Simulation summary

Nb2PdSe4S2 (space group C2/m) by r2SCAN+rVV10 => CIE 1976 lightness 67, a* 1, CIELAB yellow-blue coordinate b* -2, C*ab 2
C1 Ge3 Tb5 (space group P6₃/mcm, hexagonal) by DFT (r2SCAN) => CIE 1976 lightness 73, a* -7, CIELAB yellow-blue coordinate b* 3, C*ab 7
Ag5 La2 Zn5 (space group Pmmm, orthorhombic) by DFT (r2SCAN) => CIE 1976 lightness 84, a* 0.00, CIELAB yellow-blue coordinate b* 7, C*ab 7
Ag1 Al5 Ga6 (space group C2/m, monoclinic) by DFT (r2SCAN) => CIE 1976 lightness 93, a* -1, CIELAB yellow-blue coordinate b* -1, C*ab 2
Ag1 C1 Cr1 Sc2 (space group P4/mmm, tetragonal) by DFT (r2SCAN) => CIE 1976 lightness 72, a* 0.00, CIELAB yellow-blue coordinate b* 0.00, C*ab 0.00
Ga4 La1 Mg2 (space group Immm, orthorhombic) by DFT (r2SCAN) => CIE 1976 lightness 78, a* 1, CIELAB yellow-blue coordinate b* -4, C*ab 4
Ca1 Ir2 (space group P6₃/mmc, hexagonal) by DFT (r2SCAN) => CIE 1976 lightness 83, a* 0.00, CIELAB yellow-blue coordinate b* 1, C*ab 1
La1 Sr3 Te8 Y3 (space group R3̄m, rhombohedral) by r2SCAN+rVV10 => CIE 1976 lightness 54, a* -3, CIELAB yellow-blue coordinate b* -11, C*ab 12
calcium triphosphide (space group C2/m, monoclinic) by DFT (r2SCAN) => CIE 1976 lightness 66, a* 0.00, CIELAB yellow-blue coordinate b* -4, C*ab 4
Au8 Cu3 Zn2 (space group Cmmm, orthorhombic) by DFT (r2SCAN) => CIE 1976 lightness 87, a* 3, CIELAB yellow-blue coordinate b* 13, C*ab 13
Cu10 La1 Mg1 (space group Pmmm, orthorhombic) by DFT (r2SCAN) => CIE 1976 lightness 83, a* 3, CIELAB yellow-blue coordinate b* 7, C*ab 7
Au4 Ca2 In3 (space group Cmce, orthorhombic) by DFT (r2SCAN) => CIE 1976 lightness 88, a* 0.00, CIELAB yellow-blue coordinate b* 4, C*ab 4